Calculated properties

Ta4NbMo5 in P4/mmm, +2.25% shear strain between [100] and [001] / r²SCAN / average nearest-neighbor distance ⟨dNN⟩ 2.766 Å / shortest Nb–X distance (X in the first shell) 2.763 Å / distance from Nb to its farthest first-shell neighbor 2.809 Å
MnSiN2 in R-3m, on the lattice of MnCN2 / r²SCAN / average nearest-neighbor distance ⟨dNN⟩ 1.730 Å / average Si-site bond length (2 nearest neighbors) 1.619 Å
ordered Sr0.75Ca0.25O3 in No. 5, sheared by +5.4% between the [010] and [001] axes / r²SCAN / average nearest-neighbor distance ⟨dNN⟩ 1.713 Å / shortest Ca–X distance (X in the first shell) 2.359 Å / distance from Ca to its farthest first-shell neighbor 2.428 Å
Sc5Sb4Se in No. 87, using the Sc5Sb4Te cell parameters / r²SCAN / average nearest-neighbor distance ⟨dNN⟩ 2.911 Å / average Se-site bond length (6 nearest neighbors) 2.905 Å
Rb2VSeCl5 in No. 107, using the Rb2NbSeCl5 cell parameters / HSE06 / average nearest-neighbor distance ⟨dNN⟩ 2.597 Å / average V-site bond length (6 nearest neighbors) 2.325 Å
In2AlP3 in No. 44, using the In2AlAs3 cell parameters / r²SCAN / average nearest-neighbor distance ⟨dNN⟩ 2.512 Å / average P-site bond length (4 nearest neighbors) 2.582 Å
antiperovskite Sr3SnO, sheared by +3% between the [110] and [001] axes / r²SCAN / average nearest-neighbor distance ⟨dNN⟩ 2.782 Å / shortest Sn–X distance (X in the first shell) 3.605 Å / distance from Sn to its farthest first-shell neighbor 3.682 Å
Bi4Ge3O12 in No. 139, +4.5% axial strain along [110] at fixed cross-section / r2SCAN+D3(BJ) / average nearest-neighbor distance ⟨dNN⟩ 2.018 Å / shortest O–X distance (X in the first shell) 1.755 Å / distance from O to its farthest first-shell neighbor 2.296 Å
θ-Al2O3 in C2/m, +3.6% uniaxial strain along [100], other dimensions held / HSE06 / average nearest-neighbor distance ⟨dNN⟩ 1.797 Å / shortest O–X distance (X in the first shell) 1.764 Å / distance from O to its farthest first-shell neighbor 2.009 Å
CaRhSe3 in No. 63, +2% biaxial strain in (001), no Poisson relaxation / r²SCAN / average nearest-neighbor distance ⟨dNN⟩ 2.627 Å / shortest Rh–X distance (X in the first shell) 2.509 Å / distance from Rh to its farthest first-shell neighbor 2.542 Å
LaAgO3 in Pm-3m, on the lattice of LaCuO3 / r²SCAN / average nearest-neighbor distance ⟨dNN⟩ 2.081 Å / average Ag-site bond length (6 nearest neighbors) 1.921 Å
LaZnGe in No. 194, using the CaZnGe cell parameters / r²SCAN / average nearest-neighbor distance ⟨dNN⟩ 2.709 Å / average La-site bond length (12 nearest neighbors) 3.210 Å
Cd2Pb2S2SeTe in No. 38, using the Cd2Hg2S2SeTe cell parameters / r²SCAN / average nearest-neighbor distance ⟨dNN⟩ 2.633 Å / average Pb-site bond length (4 nearest neighbors) 2.883 Å
Cs4Au2PBi in Amm2, on the lattice of Cs4Ag2PBi / HSE06 / average nearest-neighbor distance ⟨dNN⟩ 3.120 Å / mean first-shell distance ⟨R⟩ for the Au site 2.384 Å
NaLi2Rh3Se6 in No. 148, using the NaLi2Rh3S6 cell parameters / HSE06 / average nearest-neighbor distance ⟨dNN⟩ 2.483 Å / average Se-site bond length (6 nearest neighbors) 2.547 Å
Zr5VC6 in No. 12, -2.25% biaxial strain in (001), no Poisson relaxation / r²SCAN / average nearest-neighbor distance ⟨dNN⟩ 2.234 Å / shortest Zr–X distance (X in the first shell) 2.277 Å / distance from Zr to its farthest first-shell neighbor 2.358 Å
Ta3B4 in No. 71, +2.4% biaxial strain in (001), no Poisson relaxation / r²SCAN / average nearest-neighbor distance ⟨dNN⟩ 2.090 Å / shortest Ta–X distance (X in the first shell) 2.387 Å / distance from Ta to its farthest first-shell neighbor 2.541 Å
Ge2H6O2S in No. 63, -2.25% axial strain along [010] at fixed cross-section / HSE06+D3 / average nearest-neighbor distance ⟨dNN⟩ 1.499 Å / shortest Ge–X distance (X in the first shell) 1.514 Å / distance from Ge to its farthest first-shell neighbor 1.517 Å
Al3P2Sb in No. 71, using the Al3As2Sb cell parameters / r²SCAN / average nearest-neighbor distance ⟨dNN⟩ 2.541 Å / average P-site bond length (6 nearest neighbors) 2.635 Å
Hg3STe2 in No. 156, using the Cd3STe2 cell parameters / PBEsol / average nearest-neighbor distance ⟨dNN⟩ 2.671 Å / average Hg-site bond length (4 nearest neighbors) 2.723 Å
Zr6In2N in No. 123, +1% axial strain along [110] at fixed cross-section / r²SCAN / average nearest-neighbor distance ⟨dNN⟩ 2.670 Å / shortest Zr–X distance (X in the first shell) 2.257 Å / distance from Zr to its farthest first-shell neighbor 3.208 Å
BaZrIrAl in No. 216 / r²SCAN / average nearest-neighbor distance ⟨dNN⟩ 2.994 Å / unit cell dimension a 6.913 Å / average Ba-site bond length (8 nearest neighbors) 2.994 Å
FeRh3 in No. 194, using the NbRh3 cell parameters / r²SCAN / average nearest-neighbor distance ⟨dNN⟩ 2.714 Å / average Fe-site bond length (12 nearest neighbors) 2.732 Å
Ni5Sn2 in No. 123, using the Pt5Sn2 cell parameters / PBEsol / average nearest-neighbor distance ⟨dNN⟩ 2.702 Å / mean first-shell distance ⟨R⟩ for the Ni site 2.759 Å